DFT results

When HfPt3 [#221] (using the VPt3 cell parameters) is calculated with optB88-vdW, the average DOS within approximately ±0.2 eV of the Fermi level is 0.090 states/eV per atom.
When SrAuSi2P3 [P21/m] is calculated with HISS, the theoretical band gap is 1.44 eV.
We ran HSEsol on Ba2P [#225] and found that its theoretical band gap is 0.00 eV.
When CsRbBr2 [P4/mmm] is calculated with hybrid DFT (HSE06), the theoretical direct band gap is 5.506 eV.
When TaNbSb2 [#25] is calculated with DFT-PBEsol (remark: without LO-TO splitting), the ω_max(Γ) is 243 cm-1.
When KCdSbBrCl5 [#1] is calculated with DFT (r2SCAN) (remark: without LO-TO splitting), the ω_max(Γ) is 240 cm-1.
When In6PAs5 [#21] is calculated with GFN1-xTB (tight binding), the bulk modulus B0 is 55 GPa.
When Ti3C2N [#164] (using the Zr3C2N cell parameters) is calculated with DFT (r2SCAN), the c-axis resistivity–mean free path product is 27.85 10⁻¹⁶ Ω m².
We ran r²SCAN+rVV10 on GeSn2Se6 [#12] and found that its wavenumber of the lowest-lying optical phonon at the Brillouin zone centre (negative if imaginary) is 41.10 cm-1.
When TaIr [#123] ([100] axis strained uniaxially by +0.5%) is calculated with DFT (LDA) (remark: without LO-TO splitting), the ω_max(Γ) is 186 cm-1.
We ran SOGGA11-X on Al2Se5 [#87] ([100] axis strained uniaxially by +2%) and found that its theoretical direct band gap is 4.039 eV.
We ran vdW-DF3-opt2 on Ga2Te2Se [I41md] and found that its me* is 0.37 mₑ.
We ran HSE06+D3(BJ) on HfSnS4 [P3m1] (+0.75% biaxial strain in the (0001) plane) and found that its theoretical direct band gap is 2.694 eV.
When Rh2CuZn3 [#65] is calculated with revTPSS (remark: doubtful: it includes the strain energy of another functional's geometry), the ΔHf is -0.37 eV per atom.
When Be4IrIn [#216] is calculated with DFT-PBEsol, the wavenumber of the lowest-lying optical phonon at the Brillouin zone centre (negative if imaginary) is 167.3 cm-1.
When SrPtSe6 [#2] is calculated with DFT-PBEsol, the ΔHf is -0.50 eV per atom.
We ran hybrid DFT (HSE06) on NiAu3 [#123] (under biaxial strain of -4.5% in the (001) plane, other dimensions fixed) and found that its wavenumber of the lowest-lying optical phonon at the Brillouin zone centre (negative if imaginary) is 93.06 cm-1.
When VMn2 [#12] is calculated with DFT (r2SCAN) (remark: doubtful), the net magnetic moment μ is 1.37 Bohr magnetons per atom.
When Cd5Cu [#123] is calculated with PET-MAD-S 1.6 (machine-learned potential), the mean atomic volume is 19.4 Å³/atom.
We ran PET-OMAD-S (machine-learned potential) on SrMg2Sn2 [I4/mmm] and found that its bulk modulus B0 is 39 GPa.
When TiZrSnS6 [#8] (under biaxial strain of +1.6% in the (001) plane, other dimensions fixed) is calculated with DD-RSH-CAM, the theoretical direct band gap is 1.879 eV.
We ran hybrid DFT (HSE06) on Mg3ZnO4 [R-3m] (-1% uniaxial strain along [0001]) and found that its theoretical direct band gap is 5.304 eV.
We ran DFT-PBEsol on MgAuZn2 [#139] and found that its elastic stiffness c13 is 79.65 GPa, its elastic stiffness c33 is 118.7 GPa, its elastic stiffness c44 is 50.11 GPa, its directionally averaged bare plasma frequency is 6.787 eV, its basal-plane Drude plasma energy ħω_p is 7.353 eV and its intraband plasma frequency ωp (E ∥ c) is 5.485 eV.
When SrCaO2 [#166] is calculated with DFT (r2SCAN) (remark: doubtful), the directionally averaged lattice thermal conductivity κL at 300 K is 8.669 W/(m K), the κL perpendicular to c at 300 K is 8.740 W/(m K), the κph ∥ c at 300 K is 8.526 W/(m K) and the average lattice thermal conductivity of the isotopically pure crystal at 300 K is 8.730 W/(m K).
We ran DFT-PBEsol on Zr3SiSe [Cmcm] (+2.4% biaxial strain in the (001) plane) and found that its wavenumber of the lowest-lying optical phonon at the Brillouin zone centre (negative if imaginary) is 72.86 cm-1.
When CaZn4O5 [#12] is calculated with rigid-ion Morse (force field) (remark: without LO-TO splitting), the ω_max(Γ) is 686 cm-1.
We ran GFN1-xTB (tight binding) on TaV3C4 [Pm-3m] (remark: without LO-TO splitting) and found that its ω_max(Γ) is 1004 cm-1.
When TiWAl [#42] is calculated with DFT (r2SCAN), the theoretical band gap is 0.00 eV.
When ScAl2F9 [#164] is calculated with DFT (r2SCAN), the mean atomic volume is 13.1 Å³/atom.
We ran PBEsol+SOC on V2RhGa [#123] and found that its average DOS within approximately ±0.2 eV of the Fermi level is 1.088 states/eV per atom.
When Pt5In [#189] is calculated with DFT-PBEsol, the wavenumber of the lowest-lying optical phonon at the Brillouin zone centre (negative if imaginary) is 61.41 cm-1.
We ran DFT-PBEsol on Ta3Mo3Ge2Si [#189] and found that its mean atomic volume is 15.4 Å³/atom.